According to PW6B95-D3(BJ)//ωB97X-D3(BJ), the abstraction SnCl$_2$(g) + SiCl$_3$(g) → SnCl(g) + SiCl$_4$(g) has a reaction enthalpy at 298 K of -47.4 kJ/mol.

According to r2SCAN+rVV10, the etch step *OH + *OH → *O + H2O(g) (H2O forming from OH and a neighbouring OH; once the site has reacted with 2 HBr) on bare (111) surface of cubic bixbyite In$_2$O$_3$ (1.78 nm² cell) (remark: the initial surface may have a lower form) has a zero-point correction to the activation barrier of -0.07 eV and a zero-point correction to the reaction energy (to the separated products) of -0.09 eV.

According to r2SCAN meta-GGA, an In atom (bonded to 5 O; to 6 O without the defect; 2.26 Å from the defect) at an O vacancy (charge +2; the missing O was bonded to 2 In and 1 Ga; nearest metals In at 2.3 Å, Ga at 2.3 Å, In at 2.4 Å, Ga at 3.2 Å and In at 3.4 Å) in amorphous In-Ga oxide (In:Ga = 3:1) (remark: not checked against measurements; a learned potential made the glass; includes a lasting rearrangement of the glass; without the cell's charged background, about 0.2 eV higher per unit of positive charge; with the core hole its sign may differ) has an initial-state In 1s binding-energy shift (relative to its element's mean in the defect-free film) of 0.53 eV and an initial-state In 1s binding-energy shift (relative to the same atom without the defect) of 0.49 eV.

According to ωB97M-V//ωB97X-D3(BJ), the MoO$_2$Br$_2$···GeH$_3$ pre-reaction complex for gas-phase abstraction leading to MoO$_2$Br + GeH$_3$Br (doublet) (remark: not checked against measurements) has an enthalpy at 298 K relative to the separated reactants of -7.1 kJ/mol.

According to optB88-vdW on rev-vdW-DF2 geometries, an ordered monolayer of the phosphonic acid C2H7O3P (R-PO(OH)2 → RPO3H* + H*, R = ethyl, H* on a surface anion) on bare wurtzite ZnO(10-10) (2.98 molecules per nm², 1 per cell) (remark: not checked against measurements) has a reaction energy per molecule (from the uncoated surface and the gas, negative if favourable) of -3.64 eV.

According to HSE06 ΔSCF on r2SCAN+rVV10 geometries, a C atom (in CH3; bonded to 3 H, and to Cu of the surface) of reacted Hf(MeCp)2Me(OMe) (split into C13H17HfO (on O) and CH3 (on Cu)) on clean Cu$_2$O(111) surface (coverage 0.81 per nm²) (remark: its lab check passed, but had no case like this; another termination may be more stable; the surface is metastable, as it has a lower form; includes a rearrangement of the slab; other products may be lower) has a core-level C 1s binding energy (from the vacuum level of the adsorbate-free surface, calibrated to one measured line) of 287.89 eV.

At the GGA-PBEsol level, the band of the antisymmetric Hf-N stretch of N bonded to two C and Hf (mixed with the N-C stretch of CH2 bonded to C and N; rock of CH3 bonded to N; one mode per cell) at the reacting site after the step O-H* + Hf(NEtMe)4 → O-Hf(NEtMe)3* + HNEtMe on (2×1)-reconstructed Ge(100) surface with each dimer capped by one OH and one H and all OH on the same side of the row (1.3 nm² cell) (remark: the product may have lower forms) shows a mean length of the stretching bonds of 2.052 Å.

At the harmonic transition-state theory on r2SCAN+rVV10//rev-vdW-DF2 level, the reaction AlH3(N(CH3)3)* → AlH3* + N(CH3)3* on Al-terminated Al3Ti(110) precovered with 15.0 F per nm² (1.4 nm² cell) (remark: the same calculation in rev-vdW-DF2 missed its lab check on clean surfaces' barriers; the surface itself rearranges; counts from the reactant's rearranged layer; may include a further rebuilding of the surface; may be too fast, as any rise to the separated fragments isn't counted) shows a log10 of the reaction probability per collision from the gas (300 °C, if the layer doesn't block it) of -11.6.

According to r2SCAN meta-GGA, Al on Hf's site next to Ti on Hf's site in HfO2 in Pca21 (in its lowest form at each charge) (remark: the pair may not be bound; the supercell may bias an open shell's anisotropy; not checked against measurements) has a slope of the formation energy with tensile biaxial strain in the (001) plane (charge -3, Fermi level at the valence band top) of -58 meV/% and a slope of the formation energy with tensile strain under uniaxial stress along [100] (charge -3, Fermi level at the valence band top) of 1 meV/%.

According to ωB97M-V/C-PCM//B3LYP-D4, aqueous H$_2$O$_2$/HCl oxidation of the Si-H bond, with Si(SiH$_3$)$_2$(OH)-H as a cluster model of silicon (3 further explicit waters, etchant at 1 mol/L, its parts already together, multistep oxidation) (remark: this method missed its lab check; the change with temperature is unreliable) has a log10 of the Eyring rate per bond in s⁻¹ (80 °C, 1 mol/L of preassociated etchant) of -3.0.

At the r2SCAN+rVV10 level, a gain peak (mostly the antisymmetric C-H stretch of CH3 bonded to C; the lower in wavenumber of 2 such) in the infrared difference spectrum (after less before, reacting groups only, field normal to the surface, 20 cm-1 line width) of the step ZnEt2 → ZnEt* + Et* on clean Ru(0001) surface (1.0 nm² cell) (remark: not checked against measurements; the product may have lower forms) shows an infrared intensity gained (per cell, as that of one line of the same height) of 20 km/mol.

According to DD-PBE0 on HSE06 geometries, Rh on Ga's site in wurtzite GaN in P63mc (charge 0, spin 1, about C3v symmetry, nucleus: Ga with 4 N at 1.94 to 1.96 Å, 3.15 Å from the atom with the most spin, mean of 3 alike) has a quadrupole coupling eQVzz/h of ⁶⁹Ga of -3.20 MHz and a net spin on the atom (in its Voronoi cell) of 0.001 electrons.

According to optB88-vdW//rev-vdW-DF2, NO on Al-terminated NiAl(100) (remark: the same calculation in rev-vdW-DF2 missed its lab check) has an adsorption energy (negative if bound) of -4.13 eV and a formation energy (against NH3(g), H2O(g) and H2(g)) of -0.03 eV.

According to HSE06 hybrid DFT, a tantalum dopant on a hafnium site paired with an oxygen-site vacancy in HfZrO$_4$ (hafnium zirconium oxide) in Pc (polar orthorhombic phase, Hf and Zr in alternate (001) planes, charge -2, spin 1/2, on the O site with 1 Hf and 2 Zr at a mean 2.11 Å, about C1 symmetry, nucleus: O with 2 Zr at 2.03 to 2.16 Å and 1 Hf at 2.09 Å, 3.61 Å from the atom with the most spin) has a principal ¹⁷O hyperfine value (smallest in size) of -3.63 MHz, a principal ¹⁷O hyperfine value (middle in size) of -4.25 MHz, a principal ¹⁷O hyperfine value (largest in size) of -10.9 MHz and a core-polarization part of the isotropic ¹⁷O hyperfine coupling of 1.34 MHz.

At the r2SCAN meta-GGA level, molybdenum diffusing by the vacancy mechanism in V$_2$N (vanadium nitride) in P$\bar{3}$1m (on V's site, paired with a vacancy of V) (remark: not checked against measurements; a lower path may be missing; activation energies built on it missed their lab check) shows a migration barrier (within the (001) plane) of 2.73 eV, a upper bound on the migration barrier (in all three dimensions) of 3.20 eV and a top of the highest hop in which the guest moves (above the lowest guest-vacancy pair) of 2.58 eV.

At the CCSD(T) with measured sublimation enthalpies and rev-vdW-DF2's formation energy of the solid level, the reaction NiCp(NO)(g) + 2 SiH3CH3(g) → NiSi2(s) + CpH(g) + HCHO(g) + 3/2 H2(g) + CH3(g) + NH3(g) shows a reaction enthalpy at 298 K of -0.69 eV.